First-principles data

## ScTiCo2 in Fm-3m, No. 225
r²SCAN results
remark: doubtful
density of states within about 0.4 eV of the Fermi energy: 0.394 states/eV per atom
DOS spin polarization near EF: 56.27 %
largest single-site spin moment (m_max): 1.268 Bohr magnetons

## MnCo5Ga4(110) surface in P4/mmm, No. 123, film 8.0 angstroms in thickness
HSE results
remark: doubtful
work function: 4.42 eV

## RuCoCu2Al6 in P3m1, neutral H interstitial, 30-atom cell, from the pure elements
HSE results
remark: doubtful: it includes the strain energy of another functional's geometry
ΔEf: -0.09 eV

## Y6MnAs2 in P-62m, No. 189
GGA-PBEsol results
bulk modulus K: 62 GPa

## Y6Zn5Al in Cmmm, No. 65, neutral aluminum-on-yttrium antisite (next to 1 Al and 7 Zn), calculated in a cell of 36 atoms
GGA-PBEsol results
density of states within about 0.4 eV of the Fermi energy: 0.769 states/eV per atom

## AuCu2Sn3 in R-3, No. 148
r2SCAN+SOC results
remark: doubtful: it includes the strain energy of another functional's geometry
ΔHf: -0.05 eV per atom

## Fe3Ge in Fm-3m, No. 225, tin-for-iron substitution (next to 4 Fe and 4 Ge), 1 out of 24
r2SCAN+rVV10 results
density of states within about 0.4 eV of the Fermi energy: 0.600 states/eV per atom
DOS spin polarization near EF: -43.59 %
net μ_spin per cell: 56.3 Bohr magnetons
largest single-site spin moment (m_max): 2.838 Bohr magnetons

## CaMnRuSi2 in I-4m2, No. 119, germanium-for-silicon substitution, 1 out of 10
WC results
remark: doubtful: it includes the strain energy of another functional's geometry
substitution energy: 0.36 eV

## Sr2MnO3F in P4/nmm, K substituting for Sr (next to 5 F and 4 O), 25% K
DFT-LDA results
remark: not the ground state
density of states within about 0.4 eV of the Fermi energy: 0.190 states/eV per atom
DOS spin polarization near EF: 38.02 %
net μ_spin per cell: 6.834 Bohr magnetons
largest single-site spin moment (m_max): 3.041 Bohr magnetons

## palladium sulfide in P6_3/mmc, No. 194
GGA-PBEsol results
density of states within about 0.4 eV of the Fermi energy: 0.557 states/eV per atom

## titanium monosilicide in Cmcm, No. 63
vdW-DF2 results
density of states within about 0.2 eV of the Fermi energy: 0.439 states/eV per atom
mean magnitude of the group velocity on the Fermi surface: 2.845 10⁵ m/s

## La3Ni2Ge2 in Immm, No. 71
SevenNet-l3i5 (machine-learned potential) results
remark: without LO-TO splitting
highest-frequency Γ mode without LO–TO splitting: 213 cm^-1

## Sc2Pt4AlGe(010) surface in Amm2, No. 38, film 3.5 angstroms in thickness
GGA-PBEsol results
remark: doubtful
work function: 3.40 eV

## tetragonal silver indium sulfide
HSE06@PBE results
calculated energy band gap: 1.43 eV
experiment: band gap = 1.9 eV (chalcopyrite, 298 K, low-temperature form)

## NaBS2 in R-3c, O substituting for S (2-fold site), 1 in 24
HSE results
substitution energy: -3.03 eV

## SrCuAs in P63/mmc, (11-20) surface, 8.4 Å film
HSE results
remark: doubtful: this k-mesh is coarse for a metal
conduction band minimum below the vacuum level: 2.55 eV

## Pd2Ge in P31m, No. 157, nickel-for-germanium substitution (site 1 of 2), 1 out of 9
r2SCAN+rVV10 results
substitution energy: 2.43 eV

## PbCdSTe in Pmm2, neutral Cd vacancy, 32-atom cell, from the pure elements
HSE results
remark: doubtful: it includes the strain energy of another functional's geometry
ΔEf: 0.59 eV

## Ti4NiBi2(100) surface in I4/mcm, No. 140, film 10.5 angstroms in thickness
HSE results
calculated energy band gap: 0.00 eV

## Ag2N2C2SO in Pm, No. 6
MS0 results
remark: doubtful: it includes the strain energy of another functional's geometry
excess enthalpy over a mechanical mixture of P21/m AgNCO and P21/m AgNCS: 29.7 meV atom⁻¹

## W4Ru3Ni in Fmmm
r²SCAN results
average volume per atom: 14.4 Å3/atom

## La2Ir3PtSn4 in P-4m2, neutral Pt interstitial, 30-atom cell
HSE results
density of states within about 0.4 eV of the Fermi energy: 0.479 states/eV per atom

## SrZnSn2(010) surface in P2_1/m, No. 11, film 13.5 angstroms in thickness
PET-OMat-S (machine-learned potential) results
γ_surf: 0.48 J/m²

## VW2GeSi5(100) surface in Fmm2, No. 42, film 9.0 angstroms in thickness
HSE results
remark: doubtful: it includes the strain energy of another functional's geometry
γ_surf: 2.46 J/m²